Calculated properties

RuCo₂NiAl₄ (C2, No. 5) was studied in r2SCAN+rVV10, where its D(E) averaged from about 0.4 eV below to about 0.4 eV above EF equals 0.296 states/eV per atom, its spin polarization near EF equals 19.18 % and its maximum local spin moment equals 0.754 Bohr magnetons.
Within AM05, a tantalum dopant on a vanadium site in VNi₃Se₄ (P4̄3m, No. 215) (1-in-4 replacement) is found to have a D(E) averaged from about 0.4 eV below to about 0.4 eV above EF of 0.870 states/eV per atom.
Ta substituting for Ti (site 3 of 3) in Ti3PtSi4 (Pm) (1 in 12) was studied in PBEsol, where its D(E) averaged from about 0.4 eV below to about 0.4 eV above EF equals 0.614 states/eV per atom.
Within r2SCAN, Sc2Si3Ge3 (C2/m) is found to have a D(E) averaged from about 0.4 eV below to about 0.4 eV above EF of 0.331 states/eV per atom, a polycrystalline shear modulus in the Voigt-Reuss-Hill approximation of 66.33 GPa, a Young's modulus (Voigt–Reuss–Hill average) of 160.3 GPa, a ν_VRH of 0.208, a longitudinal wave velocity of the polycrystalline aggregate of 6.232 km s⁻¹ and a speed of sound (shear waves, polycrystal) of 3.784 km s⁻¹.
Within optB88-vdW, the neutral selenium vacancy (site 1 of 3) in ordered Hf₀.₅Ti₀.₅Se₁.₅Te₀.₅ (Pm, No. 6) (24-atom host supercell) is found to have a D(E) averaged from about 0.4 eV below to about 0.4 eV above EF of 0.499 states/eV per atom.
Zr₅Te₆ (P3̄m1, No. 164) was studied in rev-vdW-DF2, where its D(E) averaged from about 0.4 eV below to about 0.4 eV above EF equals 0.621 states/eV per atom.
A neutral barium self-interstitial in Ba₅Al₆ (P6̄m2, No. 187) (33-atom host supercell) was studied in PBEsol, where its D(E) averaged from about 0.4 eV below to about 0.4 eV above EF equals 0.628 states/eV per atom.
A gallium dopant on a cobalt site (site 1 of 2) in Co₂AuSn (Pmmm, No. 47) (1-in-16 doping, with +1% equibiaxial strain parallel to (100), a {110} plane of the underlying tetragonal lattice) was studied in PBEsol, where its D(E) averaged from about 0.4 eV below to about 0.4 eV above EF equals 1.007 states/eV per atom, its spin polarization near EF equals -29.33 %, its total spin moment per cell equals 5.983 Bohr magnetons and its maximum local spin moment equals 0.762 Bohr magnetons.